Calculated properties

Formula, Space group, System, Method, Remark, Result
monoclinic ZrO2, P21/c, "Ru on Zr's site, charge +2, spin 1, about C1 symmetry, nucleus: O with 1 Ru at 1.84 Å and 2 Zr at 2.29 to 2.30 Å, 1.84 Å from the atom with the most spin", r²SCAN on HSE06 geometries, the ground state is unsure; in a test radical the isotropic part was over 25% off the all-electron value, isotropic ¹⁷O hyperfine coupling a -13.5 MHz; axial ¹⁷O hyperfine coupling b (A∥ = a + 2b) -11.3 MHz
hexagonal lanthanum sesquioxide, -, "nitrogen-for-oxygen substitution paired with a strontium-for-lanthanum substitution, charge +3, spin 1/2, on the O site with 4 La at a mean 2.39 Å, about C1 symmetry, nucleus: O with 3 La at 2.36 to 2.40 Å and 1 Sr at 2.42 Å, 3.18 Å from the atom with the most spin", HSE06, -, isotropic ¹⁷O hyperfine coupling a -1.25 MHz; axial ¹⁷O hyperfine coupling b (A∥ = a + 2b) -1.05 MHz; quadrupole coupling eQVzz/h of ¹⁷O 0.67 MHz; field-gradient asymmetry η 0.59; net spin on the atom (in its Voronoi cell) 0.005 electrons; net p spin on the atom (in its PAW sphere) 0.004 electrons
monoclinic hafnium(IV) oxide, -, "iridium-for-hafnium substitution, charge 0, spin 1/2, about C1 symmetry, nucleus: O with 1 Ir at 2.09 Å and 3 Hf at 2.17 to 2.29 Å, 2.09 Å from the atom with the most spin", DD-PBE0 on HSE06 geometries, -, isotropic ¹⁷O hyperfine coupling a -12.2 MHz; axial ¹⁷O hyperfine coupling b (A∥ = a + 2b) -7.16 MHz; quadrupole coupling eQVzz/h of ¹⁷O -4.17 MHz; net spin on the atom (in its Voronoi cell) 0.040 electrons
indium gallium zinc oxide, P2/m, "tin-for-gallium substitution paired with antisite zinc on the gallium sublattice, Ga and Zn ordered in rows, charge +1, spin 1/2, about C1 symmetry, nucleus: O with 1 Zn at 1.97 Å and 3 In at 2.17 to 2.19 Å, 2.87 Å from the atom with the most spin", r²SCAN on HSE06 geometries, in a test radical the isotropic part was over 25% off the all-electron value, isotropic ¹⁷O hyperfine coupling a -10.1 MHz; axial ¹⁷O hyperfine coupling b (A∥ = a + 2b) -11.5 MHz
beta-gallium sesquioxide, C2/m, "lithium-for-gallium substitution paired with a zirconium-for-gallium substitution, charge +1, spin 1, on the Ga site with 4 O at a mean 1.84 Å and the Ga site with 6 O at a mean 2.00 Å, about C1 symmetry, nucleus: O with 2 Ga at 1.89 to 2.01 Å and 1 Li at 1.92 Å, 2.99 Å from the atom with the most spin", r²SCAN on HSE06 geometries, in a test radical the isotropic part was over 25% off the all-electron value, isotropic ¹⁷O hyperfine coupling a -51.1 MHz; axial ¹⁷O hyperfine coupling b (A∥ = a + 2b) -58.5 MHz
α-Al2O3, R-3c, "interstitial Ta, charge 0, spin 1/2, about C1 symmetry, nucleus: O with 3 Al at 1.83 to 1.93 Å and 1 Ta at 2.16 Å, 2.16 Å from the atom with the most spin", PBEsol on HSE06 geometries, -, isotropic ¹⁷O hyperfine coupling a 0.06 MHz; axial ¹⁷O hyperfine coupling b (A∥ = a + 2b) -4.75 MHz; quadrupole coupling eQVzz/h of ¹⁷O -1.72 MHz; net spin on the atom (in its Voronoi cell) 0.053 electrons
magnesium monoxide, -, "gallium-for-magnesium substitution paired with an interstitial hydrogen atom, charge +1, spin 1/2, about C4v symmetry, nucleus: O with 1 H at 1.03 Å and 5 Mg at 1.93 to 2.18 Å, 1.03 Å from the atom with the most spin", r²SCAN on HSE06 geometries, this charge is never the stable one; in a test radical the isotropic part was over 25% off the all-electron value, isotropic ¹⁷O hyperfine coupling a -168 MHz; axial ¹⁷O hyperfine coupling b (A∥ = a + 2b) -28.2 MHz
zirconium(IV) silicate, I4₁/amd, "oxygen vacancy paired with an oxygen vacancy, charge -1, spin 1/2, about C2 symmetry, nucleus: O with 1 Si at 1.63 Å and 2 Zr at 2.14 to 2.27 Å, 4.03 Å from the atom with the most spin, mean of 2 alike", PBEsol on HSE06 geometries, this charge is never the stable one, isotropic ¹⁷O hyperfine coupling a -4.75 MHz; axial ¹⁷O hyperfine coupling b (A∥ = a + 2b) -0.44 MHz; net spin on the atom (in its Voronoi cell) 0.007 electrons
wurtzite ZnO, P63mc, "Bi on Zn's site, charge +2, spin 1/2, about C3v symmetry, nucleus: O with 4 Zn at 1.92 to 1.98 Å, 3.15 Å from the atom with the most spin, mean of 6 alike", r²SCAN on HSE06 geometries, in a test radical the isotropic part was over 25% off the all-electron value, isotropic ¹⁷O hyperfine coupling a -3.68 MHz; axial ¹⁷O hyperfine coupling b (A∥ = a + 2b) -1.08 MHz
rutile (titanium(IV) oxide), -, "magnesium-for-titanium substitution paired with an interstitial hydrogen atom, charge 0, spin 1/2, about C1 symmetry, nucleus: O with 3 Ti at 1.92 to 2.01 Å, 2.69 Å from the atom with the most spin", DD-PBE0 on HSE06 geometries, this charge is never the stable one, isotropic ¹⁷O hyperfine coupling a -3.63 MHz; axial ¹⁷O hyperfine coupling b (A∥ = a + 2b) -5.33 MHz; quadrupole coupling eQVzz/h of ¹⁷O 1.45 MHz; net spin on the atom (in its Voronoi cell) 0.030 electrons
hafnium zirconate, Pc, "scandium-for-hafnium substitution paired with an yttrium-for-zirconium substitution, polar orthorhombic phase, Hf and Zr in alternate (001) planes, charge -1, spin 1/2, about C1 symmetry, nucleus: O with 1 Sc at 2.12 Å, 1 Hf at 2.17 Å and 1 Y at 2.37 Å, with the most spin", HSE06, this charge is never the stable one, isotropic ¹⁷O hyperfine coupling a -46.6 MHz; axial ¹⁷O hyperfine coupling b (A∥ = a + 2b) -117 MHz; quadrupole coupling eQVzz/h of ¹⁷O -13.6 MHz; field-gradient asymmetry η 0.10; net spin on the atom (in its Voronoi cell) 0.777 electrons; net s spin on the atom (in its PAW sphere) 0.011 electrons
antiferrodistortive strontium titanium trioxide, -, "technetium-for-titanium substitution, charge -1, spin 1, about C2h symmetry, nucleus: O with 2 Ti at 1.91 to 2.00 Å and 2 Sr at 2.65 to 2.71 Å, 4.42 Å from the atom with the most spin, mean of 4 alike", PBEsol on HSE06 geometries, some of the distortion may be the host's own, isotropic ¹⁷O hyperfine coupling a -0.23 MHz; axial ¹⁷O hyperfine coupling b (A∥ = a + 2b) -0.22 MHz; quadrupole coupling eQVzz/h of ¹⁷O -0.51 MHz; net spin on the atom (in its Voronoi cell) 0.001 electrons
sinoite (disilicon dinitride oxide), -, "boron-for-silicon substitution paired with antisite oxygen on the nitrogen sublattice, charge +1, spin 1/2, about C1 symmetry, nucleus: O with 2 Si at 1.61 to 1.66 Å, 2.73 Å from the atom with the most spin", PBEsol on HSE06 geometries, -, isotropic ¹⁷O hyperfine coupling a -4.47 MHz; axial ¹⁷O hyperfine coupling b (A∥ = a + 2b) -4.50 MHz; quadrupole coupling eQVzz/h of ¹⁷O -4.94 MHz; net spin on the atom (in its Voronoi cell) 0.025 electrons
hafnon (hafnium(IV) silicate), -, "aluminum-for-silicon substitution paired with a fluorine-for-oxygen substitution, charge -1, spin 1/2, about Cs symmetry, nucleus: O with 1 Si at 1.60 Å and 2 Hf at 2.14 to 2.18 Å, 2.14 Å from the atom with the most spin", r²SCAN on HSE06 geometries, this charge is never the stable one; in a test radical the isotropic part was over 25% off the all-electron value, isotropic ¹⁷O hyperfine coupling a 3.08 MHz; axial ¹⁷O hyperfine coupling b (A∥ = a + 2b) -1.54 MHz